Calculated properties

## (-111)-oriented monoclinic HfO2 after surface hydroxylation (2.3 × 10¹⁴ terminal and 2.3 × 10¹⁴ bridging OH groups/cm²), F atom (bonded to C) of intact adsorbed CH2F2, adsorbed at an areal density of 0.76/nm²
r2SCAN+rVV10 results
internuclear distance of the fluorine-carbon bond: 1.35 angstrom
height z (z = 0 at the top heavy atom of the adsorbate-free surface): 1.9 angstrom

## C2 dissociation (C2* → 2 C*) on the Si termination of Mo5Si3(110)
RPBE//rev-vdW-DF2 results
remark: not checked against measurements
reaction energy for separately adsorbed reactants and products: 0.08 eV